DFT results

[PBEsol on r²SCAN geometries] single interstitial Al atom in a-Ru50Ti50, initial guess: largest voids, structure relaxed, mean across sites (remark: not checked against measurements; a learned potential made the glass; the glass settled further at some sites): E_sol (ref. bulk Al) = -1.14 eV
[RPBE on rescaled r²SCAN geometries] TiSi2 (titanium disilicide) [Fddd, orthorhombic], point defect Cl(i), most stable configuration, Cl on the site of a displaced Si atom, 5 Ti and 10 Si neighboring Cl, host Si left off lattice positions, relative to Cl2 gas (remark: not checked against measurements): solution energy E_sol excluding zero-point energy = 3.84 eV, solution energy with zero-point vibrational energy (ZPVE) evaluated at the r2SCAN level = 3.87 eV
[PBEsol on rescaled r²SCAN geometries] CoAl [Pm-3m], interstitial S, most stable site, S next to 4 Co and 2 Al, S taken from S2 gas (remark: not checked against measurements; run without spin, though r2SCAN would give the crystal moments; the small cell strains the interstitial, raising its energy): solution energy E_sol excluding zero-point energy = 4.32 eV, solution energy with zero-point vibrational energy (ZPVE) evaluated at the r2SCAN level = 4.38 eV
[PBE0-D3(BJ) on r²SCAN+rVV10 geometries] fluorosilicate glass (SiOF) with 7% F (modelled as Si36F8O68), one Ar atom, at one cell's lowest site, centred 3.35 Å from the nearest atom of the undisturbed glass, closest contact Ar to O 3.36 Å (remark: not checked against measurements; the glass is a bond-switching model): solution energy (relative to the free gas, negative if bound) = -0.23 eV
[PBEsol on r²SCAN geometries] MoN (molybdenum mononitride) [Pnma, orthorhombic], point defect Ru(i) (remark: not checked against measurements; the perfect host can distort, which makes this less sure): dissolution energy of Ru, referenced to bulk Ru = 6.92 eV
[PBEsol on r²SCAN geometries] Ru (ruthenium metal) [P63/mmc, hexagonal], point defect Na(Ru) (remark: not checked against measurements): dissolution energy of Na, referenced to bulk Na = 3.39 eV
[r²SCAN+rVV10 on r²SCAN geometries] single interstitial Cu atom in a-Al2SiO5, q = +1 e, Fermi level in mid-gap, arithmetic mean over the global-minimum sites of the cells (remark: not checked against measurements; a learned potential made the glass): E_sol (ref. bulk Cu) = 1.11 eV, incorporation energy relative to an isolated Cu atom = -3.03 eV
[r2SCAN meta-GGA] CoSi2 (cobalt disilicide) [Fm-3m, cubic], point defect Li(i) (remark: not checked against measurements): dissolution energy of Li, referenced to bulk Li = -0.16 eV
[r2SCAN meta-GGA] W (tungsten) [Im-3m, cubic], point defect I(i), minimum-energy I site, 9 W in the coordination shell, W dislodged from host lattice sites, I2 as source gas (remark: not checked against measurements; the small cell strains the interstitial, raising its energy): solution energy E_sol excluding zero-point energy = 14.73 eV, ZPE-corrected solution energy = 14.77 eV
[optB86b-vdW on r²SCAN geometries] Mo2N [I41/amd], Ti on Mo's site, rich limits set by the pure elements or spontaneous vacancies, ignoring other compounds (remark: not checked against measurements; the host's order may not be its lowest; the perfect host can distort, which makes this less sure; may not be converged with the cell's size): Ti impurity formation energy in the Mo-rich limit, referenced to bulk Ti = -2.62 eV, Ti impurity formation energy in the N-rich limit, referenced to bulk Ti = -2.88 eV
[PBEsol on rescaled r²SCAN geometries] RuAl [Pm-3m], P trapped at a vacancy of Ru, P next to 7 Ru and 4 Al, one Al atom moved from its own site to a site of Ru, including the vacancy's formation, P taken from P2 gas, removed Ru referred to the pure element (remark: not checked against measurements): solution energy E_sol excluding zero-point energy = -1.47 eV, solution energy with zero-point vibrational energy (ZPVE) evaluated at the r2SCAN level = -1.45 eV
[rev-vdW-DF2 on r²SCAN+rVV10 geometries] amorphous Al2SiO5, one H2O molecule, at one cell's lowest site, centred 2.23 Å from the nearest atom of the undisturbed glass, closest contact H to O 1.61 Å (remark: not checked against measurements; a learned potential made the glass; bonds of the glass change; for the intact gas, which may also react with the glass): solution energy (relative to the free gas, negative if bound) = -1.60 eV
[RPBE on r²SCAN geometries] NiSi (nickel monosilicide) [Pnma, orthorhombic], point defect Co(Ni), Δμi ≤ 0 and vacancy E_f ≥ 0 as the only bounds on the rich limits, no limits from other compounds (remark: not checked against measurements): Co impurity formation energy in the Ni-rich limit, referenced to bulk Co = -0.17 eV, Co impurity formation energy in the Si-rich limit, referenced to bulk Co = -1.10 eV
[r²SCAN+rVV10 on r²SCAN geometries] single interstitial K atom in a-Ta2O5, q = +1 e, Fermi level in mid-gap, arithmetic mean over the global-minimum sites of the cells (remark: not checked against measurements; a learned potential made the glass): E_sol (ref. bulk K) = -3.60 eV, incorporation energy relative to an isolated K atom = -4.52 eV
[r2SCAN meta-GGA] Os (osmium) [P63/mmc, hexagonal], point defect Cu(Os) (remark: not checked against measurements): dissolution energy of Cu, referenced to bulk Cu = 1.41 eV
[PBEsol on rescaled r²SCAN geometries] Ni3Si (trinickel silicide) [Pm-3m, cubic], bound O–vacancy pair, with the vacancy on the Ni site,, O neighboring 1 Si and 2 Ni, vacancy creation included, reference states: O2(g) for added O, elemental nickel for removed Ni (remark: not checked against measurements): solution energy E_sol excluding zero-point energy = 1.27 eV, solution energy with zero-point vibrational energy (ZPVE) evaluated at the r2SCAN level = 1.30 eV
[PBEsol on r²SCAN geometries] single interstitial Al atom in a-TaC, initial guess: largest voids, structure relaxed, mean across sites (remark: not checked against measurements; a learned potential made the glass; the glass settled further at some sites): E_sol (ref. bulk Al) = -0.75 eV
[RPBE on rescaled r²SCAN geometries] ZrN (zirconium mononitride) [Fm-3m, cubic], bound Cl–vacancy pair, with the vacancy on the Zr site,, 6 N and 4 Zr around Cl, counting Zr vacancy formation relative to pure Zr, Cl supplied by HCl with loss of H2 (remark: not checked against measurements): solution energy E_sol excluding zero-point energy = 6.74 eV, solution energy with zero-point vibrational energy (ZPVE) evaluated at the r2SCAN level = 6.75 eV
[r²SCAN on r²SCAN+rVV10 geometries] hybrid organosilica glass (SiCOH) with CH2 substituted for one in four bridging oxygens (simulation cell Si32C16O48H32), one triplet O2 molecule, lowest-energy site in one cell, centered 2.33 Å from the nearest atom of the pristine glass, shortest contact O–H 2.52 Å (remark: not checked against measurements; the glass is a bond-switching model; the search can miss sites where the gas takes an electron or reacts): solution energy (relative to the free gas, negative if bound) = -0.05 eV
[r2SCAN meta-GGA] Ni3Al (trinickel aluminide) [Pm-3m, cubic], point defect B(i), B at the most stable site, with 6 Ni neighbors, α-rhombohedral boron reference (remark: not checked against measurements; run without spin, though r2SCAN would give the crystal moments): solution energy E_sol excluding zero-point energy = -0.86 eV
[RPBE on r²SCAN geometries] Ti2CN [I41/amd, tetragonal], point defect Al(N), alloy with ordered site occupancies (remark: not checked against measurements): Al impurity formation energy, referenced to bulk Al and N2 = 6.94 eV
[DD-PBE0 on r²SCAN geometries] single interstitial Cu atom in a-Hf2Si2O5N2, q = +1 e, Fermi level in mid-gap, arithmetic mean over the global-minimum sites of the cells (remark: not checked against measurements; a learned potential made the glass): incorporation energy relative to an isolated Cu atom = -2.28 eV
[PBEsol on r²SCAN geometries] MoSi2 [I4/mmm], Li on Mo's site (remark: not checked against measurements; may not be converged with the cell's size): Li impurity formation energy, referenced to bulk Li and bulk Mo = 2.72 eV
[DD-PBE0 on r²SCAN geometries] excess Co atom dissolved in fluorosilicate glass (SiOF) at 7% F, q = -1 e, Fermi level in mid-gap, arithmetic mean over the global-minimum sites of the cells (remark: not checked against measurements; the glass is a bond-switching model): incorporation energy relative to an isolated Co atom = 2.76 eV